1. CoAuAgIn (I-4m2), at 3 GPa: r2SCAN+rVV10 (remark: doubtful) average DOS within approximately ±0.4 eV of the Fermi level 0.375 states/eV per atom, largest single-site spin moment (m_max) 1.891 μ_B